Simulation summary

Within DFT-HSE06, a (110) film of Ca4Al2N (about 8 Å thick (on the ordered crystal's own axes)) is found to have a workfunction of 2.78 eV. Within HISS, the (100) surface of BaRhPdSb2 (space group P4/nmm) (7.0 Å film) is found to have a workfunction of 3.74 eV. Within TM, the (0001) surface of RhZn2Ga (space group P63/mmc) (4.0 Å film) (remark: doubtful) is found to have a workfunction of 4.13 eV. Within DFT-r2SCAN, the Mg$_{5}$AgIn$_{4}$(110) surface (space group P4/mmm) (t$_{film}$ = 6.9 Å) is found to have a workfunction of 3.99 eV. The (100) surface of IrAl3 (space group P42/mnm) (16.3 Å film) was studied in DFT-HSE06, where its workfunction equals 4.56 eV. Within DFT-r2SCAN, the L12 PdCu$_{3}$(311) surface (t$_{film}$ = 6.6 Å) is found to have a workfunction of 4.67 eV. Within DFT (LDA), the (101) surface of Sc2Sb (space group P4/nmm) (14.7 Å film) is found to have a workfunction of 2.94 eV. Within MS-PBEl, a slab model of the (11-20) surface of AlB$_{2}$ (thickness: approx. 8 Å) is found to have a workfunction of 4.76 eV. A slab model of the (001) surface of YbPdZn (thickness: approx. 8 Å) was studied in LDA+SOC, where its workfunction equals 3.03 eV. The (100) surface of TbRu2P2 (space group I4/mmm) (6.0 Å film) was studied in DFT-PBEsol, where its workfunction equals 4.14 eV. Within r²SCAN+SOC, the InGaAsSb(110) surface (space group P4mm) (t$_{film}$ = 13.4 Å) is found to have a workfunction of 4.35 eV. The (100) surface of Ti2Pd2In (space group P4/mbm) (3.7 Å film) was studied in HISS, where its workfunction equals 4.01 eV. Within DFT-HSE06, the Ti$_{3}$MoPt(001) surface (space group Cmcm) (t$_{film}$ = 8.8 Å) is found to have a workfunction of 4.52 eV. Within WC, a slab model of the (010) surface of Ti$_{4}$In (thickness ≈ 8 Å, indexed as {001} in the underlying tetragonal cell) (remark: doubtful: the cells may be in different spin or electronic states, so their differences needn't come from the stated change) is found to have a workfunction of 3.23 eV. Within DFT-HSE06, the CdSn$_{4}$Te$_{5}$(001) surface (space group I4/mmm) (t$_{film}$ = 15.5 Å) (remark: doubtful) is found to have a workfunction of 4.46 eV. Within DFT-PBEsol, the (010) surface of Ba2Zn2Al (space group C2/m) (9.9 Å film) is found to have a workfunction of 2.66 eV.